Calculated properties

Within ωB97M-V//r2SCAN+rVV10, the reaction O-H* + Hf(OiPr)4 → O-Hf(OiPr)3* + iPrOH (Hf(OiPr)4 = tetraisopropoxohafnium) at a full inhibitor layer of (dimethylamino)trimethylsilane (bound by SiMe3(NMe2) + H* → SiC3H9* + C2H7N; 2.5 per nm²), less one molecule per cell, on amorphous HfO2 surface bearing 6.7 OH groups per nm² (1.19 nm² cell) (remark: not checked against measurements; one patch of a glass that a learned potential made) is found to have an ETS relative to the separated reactants of -1.35 eV, a surface reaction barrier starting from the adsorbed state of 0.03 eV, a shift of the transition-state energy by the inhibitor, inhibited less uninhibited surface, each at its best site of 1.40 eV, a ΔE, separated reactants → adsorbed products of -1.63 eV and a ΔE, separated reactants → separated products of -0.92 eV. The reaction [C4H9S]* + Al(iBu)3 → iBu* + [C4H9S]Al(iBu)2 (Al(iBu)3 = triisobutylaluminium) at a full inhibitor layer of butanethiol (bound by BuSH → C4H9S* + ½ H2; 6.1 per nm²), less one molecule per cell, on pristine W(110) (1.48 nm² cell, gas at 10 Pa) was studied in transition-state theory on optB88-vdW//r2SCAN+rVV10 (remark: not checked against measurements; from a constrained structure, not a true saddle; the final products' energy is unknown; the reference layer relaxed to a lower form; with estimated vibrations), where its log10(net TOF / s⁻¹) at 150 °C, without competing reactions equals -47.4, its log10(net TOF / s⁻¹) at 250 °C, without competing reactions equals -39.1 and its log10(net TOF / s⁻¹) at 350 °C, without competing reactions equals -33.4. The reaction OMe* + MoOCl4 → Cl* + MoOCl3(OMe) on α-cristobalite SiO2(101) with 4.9 OCH3 per nm² (1.63 nm² cell) was studied in r2SCAN+rVV10 (remark: this method missed its lab check on barriers), where its surface reaction barrier starting from the adsorbed state equals 1.37 eV and its ETS relative to the separated reactants equals 0.64 eV. The reaction Ru(tmm)(CO)3 → Ru(tmm)(CO)3* (between the inhibitors; Ru(tmm)(CO)3 = tricarbonyl(trimethylenemethane)ruthenium) at a full inhibitor layer of butyl(dimethylamino)dimethylsilane (bound by SiMe2(nBu)(NMe2) → SiC8H20N* + ½ H2; 1.9 per nm²) on pristine Ru(0001) (1.57 nm² cell, gas at 10 Pa) was studied in transition-state theory on rev-vdW-DF2//r2SCAN+rVV10 (remark: not checked against measurements; from a constrained structure, not a true saddle; the inhibitors move aside, over an unknown barrier; the top may be a constrained point on the way into the layer; with estimated vibrations), where its log10(net TOF / s⁻¹) at 150 °C, without competing reactions equals -4.1, its log10(net TOF / s⁻¹) at 250 °C, without competing reactions equals -3.6 and its log10(net TOF / s⁻¹) at 350 °C, without competing reactions equals -3.3. Within transition-state theory on r2SCAN+rVV10, the reaction Ru(tmm)(CO)3 → C7H5O3Ru* + H* (by C-H scission; Ru(tmm)(CO)3 = tricarbonyl(trimethylenemethane)ruthenium) on pristine Cu(110) (1.08 nm² cell, gas at 10 Pa) (remark: this method missed its lab check on sticking probabilities; a higher saddle may lie on the way; the adsorbed molecule has a nearly broken bond; with estimated vibrations) is found to have an Arrhenius activation energy referenced to the adsorbed state at 250 °C of 1.08 eV, a lg(A/s⁻¹) for the forward reaction of the adsorbed reactant, T = 250 °C of 13.7 and a log10(k/s⁻¹) from the adsorbed state at 250 °C of 3.3. Within r2SCAN+rVV10, the reaction [C6H5S]* + Mo(CO)6 → [C6H5S]Mo(CO)5* + CO at a full inhibitor layer of benzenethiol (bound by PhSH → C6H5S* + ½ H2; 2.8 per nm²) on bare TiN(100) surface (1.78 nm² cell) (remark: an unconfirmed saddle) is found to have a Mo–S distance between the reacting atoms in the transition state of 3.11 Å and a Mo–C distance between the reacting atoms in the transition state of 2.68 Å.